compound	symmetry	method	result	expt.
LiO$_2$Br	No. 138	SevenNet-l3i5+D3(BJ) (machine-learned potential)	Voigt–Reuss–Hill shear modulus 13.18 GPa; Hill-averaged Young's modulus 35.55 GPa; elastic stiffness coefficient c$_{11}$ 52.75 GPa; elastic stiffness coefficient c$_{12}$ 37.44 GPa; elastic stiffness coefficient c$_{13}$ 31.81 GPa; elastic stiffness coefficient c$_{33}$ 46.53 GPa	-
La4PdPtAl2	Pmm2	PET-OMat-S (machine-learned potential)	Voigt–Reuss–Hill shear modulus 10.78 GPa; Hill-averaged Young's modulus 30.36 GPa; Poisson's ratio from the Hill-averaged bulk and shear moduli 0.409; longitudinal acoustic velocity (polycrystalline average) 3.170 km s⁻¹; transverse wave speed c$_T$ in a polycrystalline solid 1.246 km s⁻¹; Debye temperature Θ$_D$ from the average sound velocity 139.7 K	-
MnCuSrGe$_2$	No. 119	MACE-MPA-0 (machine-learned potential)	Voigt–Reuss–Hill shear modulus 37.17 GPa; Hill-averaged Young's modulus 92.56 GPa; elastic stiffness coefficient c$_{11}$ 114.0 GPa; elastic stiffness coefficient c$_{12}$ 17.89 GPa; elastic stiffness coefficient c$_{13}$ 46.65 GPa; elastic stiffness coefficient c$_{33}$ 94.53 GPa	-
auricupride (AuCu$_3$)	-	SevenNet-0 (machine-learned potential)	Voigt–Reuss–Hill shear modulus 39.27 GPa; Hill-averaged Young's modulus 107.8 GPa; elastic stiffness coefficient c$_{11}$ 176.9 GPa; elastic stiffness coefficient c$_{12}$ 123.7 GPa; elastic stiffness coefficient c$_{44}$ 50.98 GPa; Poisson's ratio from the Hill-averaged bulk and shear moduli 0.373	C11 = 187 GPa (L1_2, single crystal, 298 K), C12 = 135 GPa (L1_2, single crystal, 298 K), C44 = 66.3 GPa (single crystal); AuCu3 (fcc, Fm-3m): Young's modulus = 114.74 GPa (polycrystal)
Ta6V2Au	Immm	PET-OMAD-S (machine-learned potential)	Voigt–Reuss–Hill shear modulus 47.10 GPa; Hill-averaged Young's modulus 130.6 GPa; Poisson's ratio from the Hill-averaged bulk and shear moduli 0.386; longitudinal acoustic velocity (polycrystalline average) 4.064 km s⁻¹; transverse wave speed c$_T$ in a polycrystalline solid 1.751 km s⁻¹; Debye temperature Θ$_D$ from the average sound velocity 230.8 K	-
Sc$_2$Sr$_3$O$_6$	No. 139	rigid-ion Morse (force field)	Voigt–Reuss–Hill shear modulus 45.42 GPa; Hill-averaged Young's modulus 119.2 GPa; elastic stiffness coefficient c$_{11}$ 188.5 GPa; elastic stiffness coefficient c$_{12}$ 127.3 GPa; elastic stiffness coefficient c$_{13}$ 46.43 GPa; elastic stiffness coefficient c$_{33}$ 159.6 GPa	-
3R-CuCNS	-	DFT-PBEsol	Voigt–Reuss–Hill shear modulus 17.04 GPa; Hill-averaged Young's modulus 46.50 GPa; elastic stiffness coefficient c$_{11}$ 61.74 GPa; elastic stiffness coefficient c$_{12}$ 36.26 GPa; elastic stiffness coefficient c$_{13}$ 40.42 GPa	-
Sn$_4$Pd$_2$Ag	No. 166	PET-OMat-S (machine-learned potential)	Voigt–Reuss–Hill shear modulus 17.27 GPa; Hill-averaged Young's modulus 47.94 GPa; elastic stiffness coefficient c$_{11}$ 89.49 GPa; elastic stiffness coefficient c$_{12}$ 67.96 GPa; elastic stiffness coefficient c$_{13}$ 52.27 GPa; elastic stiffness coefficient c$_{33}$ 117.2 GPa	-
L12 Cu$_3$Ag	-	PET-MAD-S 1.6 (machine-learned potential)	Voigt–Reuss–Hill shear modulus 45.09 GPa; Hill-averaged Young's modulus 120.4 GPa; elastic stiffness coefficient c$_{11}$ 154.9 GPa; elastic stiffness coefficient c$_{12}$ 105.3 GPa; elastic stiffness coefficient c$_{44}$ 67.20 GPa; Poisson's ratio from the Hill-averaged bulk and shear moduli 0.335	-
inverse Heusler CoMn$_2$Si	No. 216	MACE-MPA-0 (machine-learned potential)	Voigt–Reuss–Hill shear modulus 109.9 GPa; Hill-averaged Young's modulus 271.5 GPa; elastic stiffness coefficient c$_{11}$ 261.2 GPa; elastic stiffness coefficient c$_{12}$ 125.9 GPa; elastic stiffness coefficient c$_{44}$ 152.1 GPa; Poisson's ratio from the Hill-averaged bulk and shear moduli 0.235	-
ordered NaMg$_{0.5}$Cd$_{0.5}$F$_3$	No. 146	SevenNet-0 (machine-learned potential)	Voigt–Reuss–Hill shear modulus 24.07 GPa; Hill-averaged Young's modulus 62.89 GPa; elastic stiffness coefficient c$_{11}$ 94.27 GPa; elastic stiffness coefficient c$_{12}$ 44.13 GPa; elastic stiffness coefficient c$_{13}$ 36.46 GPa; elastic stiffness coefficient c$_{33}$ 71.61 GPa	-
TlRhFeHf	No. 216	MACE-MPA-0 (machine-learned potential)	Voigt–Reuss–Hill shear modulus 59.66 GPa; Hill-averaged Young's modulus 157.6 GPa; elastic stiffness coefficient c$_{11}$ 185.1 GPa; elastic stiffness coefficient c$_{12}$ 127.2 GPa; elastic stiffness coefficient c$_{44}$ 96.39 GPa; Poisson's ratio from the Hill-averaged bulk and shear moduli 0.321	-